tetragonal cesium rubidium gold oxide CsRb$_{2}$AuO (space group P4/mmm, no. 123)
functional: r²SCAN+rVV10
quadrupole coupling size (Rb): 66.5 MHz
highest NQR line (Rb): 33.3 MHz
field gradient Vzz (O): -1.56 ×10²¹ V/m²
field gradient's asymmetry (O): 0.00
quadrupole coupling size (O): 0.966 MHz
highest NQR line (O): 0.290 MHz

orthorhombic potassium sodium gold antimonide KNaAuSb (space group Amm2, no. 38)
functional: r²SCAN+rVV10
electron mass (along a): 0.11 m_e
electron mass (along c): 0.51 m_e
electron mass (along b): 0.56 m_e

Ca2Pt2Si (space group C2/c)
functional: r2SCAN
volume: 20.6 Å³ per atom

tetragonal intermetallic NiPdPt$_{2}$ (space group P4/mmm, no. 123)
functional: r2SCAN
sizes of spin moments (with spin-orbit coupling, Ni): 1.07 μB
sizes of spin moments (with spin-orbit coupling, Pd): 0.25 μB
sizes of spin moments (with spin-orbit coupling, Pt): 0.36 μB
net spin moment (with spin-orbit coupling): 1.93 μB per formula unit